Computed values

We ran GW (G0W0 from HSE06) on In2GaAl2As5 [I-4m2] and found that its computed band gap is 1.63 eV.
When MgHfPd2 [Fm-3m, cubic] ((111) plane strained biaxially by +3%, remaining dimensions unchanged) is calculated with r2SCAN-L, the computed band gap is 0.00 eV.
We ran mBJ on ordered Sn0.25Si0.75 [Pmmn, orthorhombic] and found that its computed band gap is 0.87 eV.
When ordered In0.25Ga0.75Te0.75Se0.25 [P3m1, trigonal] (+0.75% biaxial strain parallel to (0001)) is calculated with DSH, the computed band gap is 1.33 eV.
We ran HISS on TiPtS2Se2 [P-3m1] (at 3 GPa) (remark: doubtful) and found that its computed band gap is 0.33 eV.
We ran LAK on ZrCuIn2 [P4/mmm] (on the lattice of ZrAgIn2) and found that its computed band gap is 0.00 eV.
When CsSbS2 [R-3m, rhombohedral] is calculated with LDA, the computed band gap is 0.72 eV.
When Cu2GeS2Te [Imm2] is calculated with r2SCAN, the computed band gap is 0.33 eV.